{"formula": "CePdCdIn", "sg": "F-43m", "xc": "DFT (PBE)", "magnetic moment per atom [μ_B/atom]": 0.00}
{"formula": "CsSm2CuSe4", "sg": "Cmcm", "xc": "r2SCAN meta-GGA", "remark": "4f moments left out", "magnetic moment per atom [μ_B/atom]": 0.00}
{"formula": "Ca2PtGe3", "sg": "P6/mmm", "xc": "r2SCAN meta-GGA", "magnetic moment per atom [μ_B/atom]": 0.00}
{"formula": "ThTe₂BrCl", "sg": "P1̄", "xc": "r²SCAN+D4", "magnetic moment per atom [μ_B/atom]": 0.00}
{"formula": "Li2CoF4", "sg": "Cmmm", "xc": "r²SCAN+U", "remark": "the magnetic order is undecided", "magnetic moment per atom [μ_B/atom]": 0.43}
{"formula": "double perovskite La₂MgZrO₆", "xc": "r2SCAN meta-GGA", "magnetic moment per atom [μ_B/atom]": 0.00}
{"formula": "PdBe₄Zn", "sg": "F4̄3m", "xc": "r2SCAN meta-GGA", "magnetic moment per atom [μ_B/atom]": 0.00}
{"formula": "Y₂NbRu₃", "sg": "Cmmm", "xc": "DFT (PBEsol)", "magnetic moment per atom [μ_B/atom]": 0.00}
{"formula": "CsGa(SeO₃)₂", "sg": "R3̄m", "xc": "r2SCAN meta-GGA", "magnetic moment per atom [μ_B/atom]": 0.00}
{"formula": "AgHgGaSe₃", "sg": "C2", "xc": "r²SCAN+rVV10", "magnetic moment per atom [μ_B/atom]": 0.00}
{"formula": "LiCaAlN2", "sg": "P3m1", "xc": "r2SCAN meta-GGA", "magnetic moment per atom [μ_B/atom]": 0.00}
{"formula": "ZnBeF4", "sg": "I41/a", "xc": "r2SCAN meta-GGA", "magnetic moment per atom [μ_B/atom]": 0.00}
{"formula": "UVO₅", "sg": "Pbcm", "xc": "r²SCAN+rVV10", "remark": "the magnetic order is undecided", "magnetic moment per atom [μ_B/atom]": 0.00}
{"formula": "ZrRu2Zn", "sg": "Fm-3m", "xc": "r2SCAN meta-GGA", "magnetic moment per atom [μ_B/atom]": 0.00}
{"formula": "Ca₂TiSnO₆", "sg": "R3", "xc": "r2SCAN meta-GGA", "magnetic moment per atom [μ_B/atom]": 0.00}
{"formula": "NbO₂", "sg": "Pbcn", "xc": "DFT (PBEsol)", "magnetic moment per atom [μ_B/atom]": 0.00}